compound & symmetry & system & method & remark & result \\
\hline
interstitial O in non-crystalline In-Zn oxide of metal ratio In:Zn = 1:3 & - & - & HSE & a learned potential made the glass; not checked against measurements, and a related check on crystals missed & site-to-site standard deviation of the 0/-2 thermodynamic transition level 0.15 eV; SD over sites of the (0/-2) CTL above the VBM 0.18 eV \\
adsorbate-free As-terminated Si(001) surface with 2×1 periodicity & - & reaction Sb (adatom) + As (top layer) → Sb (top layer) + As (adatom) (an adatom's exchange into the top layer), 2.36 nm² surface cell & HSE06-D3(BJ)//r2SCAN+rVV10 & not checked against measurements & ΔE$_{r}$ (product at best site found) 0.35 eV \\
InGaZnO$_{4}$ in the amorphous phase & - & Zn atom (bonded to 5 O; 2.97 Å from the defect) at interstitial H (charge -1; as H on metal; nearest metals Zn at 1.6 Å, Ga at 1.7 Å, Zn at 3.0 Å, Zn at 3.2 Å and Ga at 3.3 Å) & LAK on r2SCAN geometries & such values missed their lab check; a learned potential made the glass; usually not the lowest form at this charge; the sign means little, as η is near 1 & ⁶⁷Zn NQCC (C_Q) 12.5 MHz \\
low-cristobalite SiO$_{2}$(101) carrying 4.9 single (non-geminal) silanols per nm² & - & reaction OH* + BuSH → SBu* + H2O (BuSH = butanethiol), cell footprint 1.63 nm², gas pressure set to 10 Pa & transition-state theory on HSE06-D3(BJ)//r2SCAN+rVV10 & r2SCAN+rVV10 missed its lab check on sticking probabilities & common logarithm of the net per-site reaction rate in s⁻¹ at 150 °C, competition from other reactions ignored -11.3; common logarithm of the net per-site reaction rate in s⁻¹ at 250 °C, competition from other reactions ignored -9.5; common logarithm of the net per-site reaction rate in s⁻¹ at 350 °C, competition from other reactions ignored -8.2; common logarithm of the net per-site reaction rate in s⁻¹ at 450 °C, competition from other reactions ignored -7.3 \\
N in place of one Ti atom 4.7 Å below the Si-terminated C54-TiSi2(111) surface & - & axes a < b < c, N relaxes off the site & rev-vdW-DF2 & this method missed its lab check on pure metals; the clean surface is partly reconstructed & formation energy of substitutional N at the Ti site relative to NH$_{3}$(g) − 3/2 H$_{2}$(g) and Ti(s) 4.25 eV \\
gas-phase ion-pair formation e⁻ + AlCl2(OSiMe3) → AlCl2⁻ + OSiMe3⁺ (rearranged) + e⁻ & - & - & ωB97M-V//ωB97X-D3(BJ) & not checked against measurements & thermochemical threshold E$_{th}$(0 K) 9.27 eV \\
baddeleyite-type hafnium oxide & - & $\mathrm{Al_{Hf}}$–$\mathrm{Sn_{Hf}}$, defect charge of -1 & r²SCAN & - & Bader charge of one Hf atom 3.0 Å from the defect center 2.64 e; Bader charge on a single O atom at 3.1 Å from the defect centre, the lower of 2 distinct values there -1.42 e; O QTAIM charge (single atom, 3.1 Å from the defect centre, higher-valued of 2 site types there) -1.30 e; Bader charge of one O atom 3.2 Å from the defect center -1.30 e; Bader charge of one O atom 3.4 Å from the defect center -1.42 e; Bader charge of one O atom 3.9 Å from the defect center -1.40 e \\
amorphous In-Ga-Zn oxide (In:Ga:Zn = 3:1:2) & - & O atom (neighbours Ga at 1.86 Å (which has 4 O), Ga at 1.96 Å (4 O), In at 2.27 Å (5 O), In at 2.57 Å (6 O); 2.08 Å from the defect) at an O vacancy (charge 0; the missing O was bonded to 1 In, 2 Ga and 1 Zn; nearest metals In at 1.7 Å, Ga at 2.0 Å, Zn at 2.1 Å, Ga at 2.2 Å and In at 3.7 Å) & LAK ΔSCF on r2SCAN geometries & not checked against measurements; a learned potential made the glass; it may ionize in a larger cell & ΔBE(O 1s) relative to the O mean in the defect-free film 0.26 eV \\
gaseous SiH3(nPr) & - & - & PBE0-D3(BJ) & - & molecular dipole moment 0.91 D; HOMO level -8.49 eV; theoretical HOMO/LUMO gap, ΔE$_{H}$-L 8.31 eV; E$_{ZPVE}$ 310.6 kJ mol⁻¹; standard molar entropy at 298 K 328 J/(mol K); strongest infrared absorption peak, harmonic wavenumber 2208 cm⁻¹ \\
gaseous MoO(Me-amd) & - & name: (N,N'-dimethylacetamidinato)oxomolybdenum & binary-encounter-Bethe (BEB) theory on Hartree-Fock orbitals with an ωB97M-V threshold & not checked against measurements; Hartree-Fock's electronic state may differ from DFT's & maximum total electron-impact ionization cross section 19.3 Å²; incident electron energy at maximum ionization cross section 80 eV \\
amorphous mixed oxide of indium, gallium and zinc in the atomic proportions 2:2:1 & - & O atom (bonded to 1 In, 1 Ga and 1 Zn; 1.74 Å from the defect) at interstitial H (charge -1; as a hydroxyl; nearest metals Zn at 2.5 Å, Ga at 2.5 Å, In at 2.8 Å, Zn at 2.8 Å and In at 3.0 Å) & LAK on r2SCAN geometries & such values missed their lab check; a learned potential made the glass; metals trap two of the electrons, and in HSE06 such forms are almost never as stable as charge +1 & ¹⁷O NMR quadrupolar coupling parameter C_Q -2.85 MHz \\
bare Pd(111) surface & - & adsorbed product of the step SiMe3(NMe2) → SiMe3* + NMe2*, θ = 0.95 nm⁻² & r2SCAN on r2SCAN+rVV10 geometries & the product may have lower forms & work function of the adsorbate-covered surface 4.21 eV \\
LiF & Fm-3m & cleavage on the (110) plane, cut between atomic planes 1.41 Å apart, with Li and F outermost on both sides & r²SCAN & - & traction at a rigid opening displacement of 1.05 Å 11.2 GPa; traction at a rigid opening displacement of 1.4 Å 7.26 GPa; traction at a rigid opening displacement of 1.9 Å 3.85 GPa; traction at a rigid opening displacement of 2.6 Å 1.09 GPa; traction at a rigid opening displacement of 3.6 Å 0.48 GPa \\
the reaction AlHF2* → AlF2* + H* on Ir(111) & - & - & optB88-vdW//rev-vdW-DF2 & the same calculation in rev-vdW-DF2 missed its lab check; no saddle was found on the path & energy of the highest point on the proposed path relative to the gas-phase reactant -2.30 eV \\
β polymorph of Si$_{3}$N$_{4}$ with 6.0 OH and 6.0 NH per nm² on its (0001) facet & - & recoil ejection of H from the surface, single recoil event of 7.51 eV, H knocked outward at 0° to the surface normal, starting 0.07 Å below the highest atom, 1 H-O bond to the substrate, 1.50 nm² supercell at 0 K & r2SCAN molecular dynamics & - & local magnetic moment in the atomic spheres of the H at 1.43 fs 0.00 μ_B; local magnetic moment in the atomic spheres of the H at 2.99 fs 0.00 μ_B; local magnetic moment in the atomic spheres of the H at 4.86 fs 0.00 μ_B; local magnetic moment in the atomic spheres of the H at 8.01 fs 0.30 μ_B; local magnetic moment in the atomic spheres of the H at 12.76 fs 0.37 μ_B \\
orthorhombic Ni$_{5}$Al$_{3}$ & Cmmm & (001)-oriented top face, current lying in the (001) plane and normal to [110], single-crystalline, specularity p = 0, a axis shorter than b & r2SCAN + a Boltzmann size-effect model & not checked against measurements; its bulk resistivity comes from a calculation that missed its lab check & 295 K resistivity of a 5 nm-thick film 29.8 μΩ cm; 295 K resistivity of a 10 nm-thick film 22.1 μΩ cm; 295 K resistivity of a 20 nm-thick film 18.0 μΩ cm \\
pristine Cu(111) & - & reaction CoCp2 → CoC5H5* + C5H5* (CoCp2 = bis(cyclopentadienyl)cobalt), cell footprint 0.88 nm², gas pressure set to 10 Pa & transition-state theory on optB88-vdW//r2SCAN+rVV10 & r2SCAN+rVV10 missed its lab check on sticking probabilities; a higher saddle may lie on the way; with estimated vibrations & log k (base 10, k in s⁻¹) for the surface reaction from the adsorbed state at 250 °C -3.3 \\
wurtzite GaN & P63mc & interstitial H next to interstitial N, charge +1, C1 symmetry, local vibrational mode: the 7th highest of 7, in a phonon gap & r²SCAN & - & mode kinetic energy fraction on the smaller contributor of 2 nearby Ga atoms 0.02; vibration angle of the defect's N atom with respect to the c-axis 77 deg \\
amorphous gallium zinc oxide with an atomic Ga:Zn ratio of 1:5 & - & Zn atom (bonded to 4 O; 3.54 Å from the defect) at an O vacancy (charge +2; the missing O was bonded to 4 Zn; nearest metals Zn at 2.1 Å, Zn at 2.3 Å, Zn at 2.3 Å, Zn at 2.4 Å and Zn at 2.9 Å) & LAK on r2SCAN geometries & such values missed their lab check; a learned potential made the glass; the sign means little, as η is near 1 & ⁶⁷Zn NQCC (C_Q) -26.6 MHz \\
CH$_{3}$O(ads) on θ-phase CuAl$_{2}$(001), Al termination & - & surface cell area 1.46 nm² & RPBE//rev-vdW-DF2 & not checked against measurements; the surface itself rearranges; may be far too high, as forms that rebuild the surface were set aside & mean formation energy per adsorbate at 9.6 per nm², referenced to CH$_{4}$(g), H$_{2}$O(g) and H$_{2}$(g) 0.69 eV; mean formation energy per adsorbate at 10.9 per nm², referenced to CH$_{4}$(g), H$_{2}$O(g) and H$_{2}$(g) 0.85 eV \\
cubic ruthenium aluminide (RuAl) & Pm-3m & freestanding 1.12-nm-thick (111)-oriented thin film, 13 atomic planes, Al termination on each side, ordered N adsorption on the top surface at 6.5 atoms nm⁻² & PBEsol on rescaled r2SCAN geometries & not checked against measurements & E$_{ads}$ per N atom (vs. ½ N$_{2}$, negative = exothermic, ZPE excluded) -0.13 eV \\
loss of H⁺ from [CdCl(H$_{2}$O)$_{5}$]⁺ to give [CdCl(OH)(H$_{2}$O)$_{4}$] in water & - & - & PBE0-D3(BJ)/SMD//B3LYP-D4 with 12 explicit outer waters & the same calculation in ωB97M-V/SMD missed its lab check; the method's mean absolute error on like measurements is 2.2 log units & acidity constant pK_a at 25 °C 10.6 \\
gaseous MoF3Cl2⁻ & - & triplet, anion of: dichlorotrifluoromolybdenum & ωB97X-D3(BJ) & - & widest Cl–Mo–F angle 177 deg; smallest ∠(F–Mo–F) 88 deg; maximum F-Mo-F angle 121 deg \\
otherwise H-covered (000-1) surface of 4H-SiC & - & reaction SiH3* → SiH2* + H* (decomposition of an adsorbed fragment; the group's H moves to a surface C atom that is two bonds from its site) at two neighbouring top atoms (C-SiH3 and bare C), 0.98 nm² surface cell & rev-vdW-DF2//r2SCAN+rVV10 & not checked against measurements & energy of reaction -0.48 eV \\
amorphous mixed oxide of indium, gallium and zinc in the atomic proportions 1:3:2 & - & O atom (bonded to 1 In, 1 Ga and 1 Zn; 2.68 Å from the defect) at interstitial H (charge +1; as a hydroxyl; nearest metals Ga at 2.5 Å, Ga at 2.6 Å, In at 2.9 Å, In at 3.3 Å and Zn at 3.5 Å) & LAK on r2SCAN geometries & such values missed their lab check; a learned potential made the glass & ¹⁷O NMR quadrupolar coupling parameter C_Q 4.91 MHz \\
HfCp2Cl2 adsorbed on bare RuO2(110) & - & molecular adsorption, coverage 0.85 nm⁻² & rev-vdW-DF2 & the same calculation in r2SCAN+rVV10 missed its lab check; at best metastable, as a reacted form is lower in r2SCAN+rVV10 & E$_{ads}$ (negative for stable adsorption) -1.95 eV \\
H/Rh(100) (fcc Rh) at 7.8 H atoms/nm² after random deposition and annealing & - & mean over 2 configurations, 116 Å² surface unit cell & r²SCAN & - & mean Rh-H bond length between added atoms and substrate 1.94 Å \\
zinc-blende aluminum phosphide & F-43m & $\mathrm{Cl_{P}}$ center, charge state +2, free-carrier scattering neglected & r2SCAN + T-matrix and Boltzmann transport & this method missed its lab check on dopants that give free carriers; the defect's scattering is probably a little low & concentration of defects at which the phonon thermal conductivity at room temperature falls by 10% 4.4e+18 cm⁻³; concentration of defects at which the phonon thermal conductivity at room temperature falls by 50% 9.2e+19 cm⁻³ \\
acetic acid-induced Ge–O scission in Ge(OH)$_{3}$-OGe(OH)$_{3}$ (a cluster mimicking GeO$_{2}$) in aqueous medium & - & extra explicit waters: 3, etchant: 1 M, mechanism: associative & ωB97M-V/SMD//B3LYP-D4 & this method missed its lab check; the change with temperature is unreliable & free energy of activation ΔG$_{act}$ (80 °C, max. rise from reactants or any prior minimum) 62.3 kJ mol⁻¹; log10 of the pseudo-first-order Eyring rate constant per bond in s⁻¹ at 80 °C and 1 mol/L etchant 3.7 \\
amorphous In-Ga oxide (In:Ga = 2:1) & - & O atom (bonded to 4 In at 2.20 to 2.27 Å), defect-free, quenched sample 1 & r²SCAN & such values missed their lab check; a learned potential made the glass & ¹⁷O NMR quadrupolar coupling parameter C_Q 2.57 MHz; electric-field-gradient (EFG) asymmetry η 0.44 \\
the reactant complex of the gas-phase reaction WCl5 + Si(OOH)(OSiH3)3 → W(OOSi(OSiH3)3)Cl4 + HCl & - & doublet; second reactant: a molecular model of a hydroperoxide; surface modeled: silica & ωB97M-V//ωB97X-D3(BJ) & not checked against measurements; strong spin-orbit coupling is left out & enthalpy change from the free reactants at 298 K -84.4 kJ mol⁻¹ \\
amorphous hydrogenated silicon nitride (SiN:H) with 20 atomic percent hydrogen (simulation cell Si$_{44}$N$_{62}$H$_{26}$) & - & one CH4 molecule & PBE0-D3(BJ) on r2SCAN+rVV10 geometries & not checked against measurements; the glass is a bond-switching model & gas permeation barrier, taken as the maximum insertion energy along the easiest path through the glass with respect to the free gas (median of 5 supercells) 3.45 eV; 5-cell median of the bottleneck energy on the easiest diffusion path through the glass, relative to the most stable site 3.18 eV \\